DFT results

ScRhSi (Pnma), r2SCAN structure, axes b < a < c by r²SCAN + spin-orbit coupling -> ballistic conductance per unit area across the (001) plane 0.252 ×10¹⁵ S/m², ballistic conductance per unit area across the (100) plane 0.224 ×10¹⁵ S/m², ballistic conductance per unit area across the (010) plane 0.349 ×10¹⁵ S/m², ballistic conductance per unit area across the (110) plane 0.324 ×10¹⁵ S/m², ballistic conductance per unit area across the (101) plane 0.265 ×10¹⁵ S/m², ballistic conductance per unit area across the (011) plane 0.340 ×10¹⁵ S/m²